Calculated properties

compound, space group, system, method, result
Nb2NiPt, P2/m, -0.75% biaxial strain in the (001) plane, LDA, DOS near EF (about ±0.2 eV) 0.971 states/eV per atom
tetragonal KLaRu₂O₆, "P4/mmm, no. 123", -, SCAN, DOS near EF (about ±0.2 eV) 0.188 states/eV per atom; DOS spin polarization near EF -92.43 %; maximum local spin moment 1.363 μ_B
SnGe2C, P3m1, -, LDA, DOS near EF (about ±0.2 eV) 0.328 states/eV per atom
cubic LaPd₂, "Fd3̄m, no. 227", constrained to the YbPd₂ lattice, HSE06, DOS near EF (about ±0.2 eV) 0.318 states/eV per atom
hexagonal Pd₂BiTe, "P6̄m2, no. 187", uniaxial strain ∥ [11̄00]: +1.2%, LDA, DOS near EF (about ±0.2 eV) 0.525 states/eV per atom; avg. Fermi velocity vF 5.797 10⁵ m/s
trigonal MgLaNi₂Sb₂, "P3̄m1, no. 164", -, PBEsol, DOS near EF (about ±0.2 eV) 0.517 states/eV per atom
Ir3AgCu4, Cm, -, optB88-vdW, DOS near EF (about ±0.2 eV) 1.052 states/eV per atom
tetragonal CaFeNiSi₂, "I4̄m2, no. 119", under biaxial strain of -3% in the (001) plane, r²SCAN-L, DOS near EF (about ±0.2 eV) 0.426 states/eV per atom; total energy per atom referenced to zero strain 22.64 meV atom⁻¹; avg. in-plane stress (+ = tension) -8.052 GPa
FeCoNi2, Pmm2, +2.25% shear strain between [001] and [100], vdW-DF-C09, DOS near EF (about ±0.2 eV) 0.738 states/eV per atom; DOS spin polarization near EF -53.01 %; maximum local spin moment 2.654 μ_B
tetragonal Cr₈Ir, "I4/mmm, no. 139", uniaxial strain ∥ [001]: -3%, MVS, DOS near EF (about ±0.2 eV) 0.974 states/eV per atom
tetragonal Ru₃PtNiAl₅, "P4mm, no. 99", -, PBEsol, DOS near EF (about ±0.2 eV) 0.434 states/eV per atom; polycrystalline shear modulus in the Voigt-Reuss-Hill approximation 102.3 GPa; isotropic Young's modulus in the Voigt–Reuss–Hill (VRH) scheme 263.3 GPa; elastic stiffness constant C11 303.3 GPa; elastic stiffness constant C12 170.6 GPa; elastic stiffness constant C13 137.5 GPa
Al5WCo4, P4/mmm, -, r²SCAN+rVV10, DOS near EF (about ±0.2 eV) 0.555 states/eV per atom
tetragonal Pt₄Au₃Sn, "I4/mmm, no. 139", constrained to the Pt₄Cu₃Sn lattice, HSE06, DOS near EF (about ±0.2 eV) 0.240 states/eV per atom
orthorhombic FeRhNi₄, "Amm2, no. 38", -, mBEEF, DOS near EF (about ±0.2 eV) 0.564 states/eV per atom; DOS spin polarization near EF -56.14 %; maximum local spin moment 3.151 μ_B
perovskite Ti₃AlC, -, -, LDA, DOS near EF (about ±0.2 eV) 0.571 states/eV per atom
HfTa2Se4, C2/m, -, BLYP, DOS near EF (about ±0.2 eV) 0.530 states/eV per atom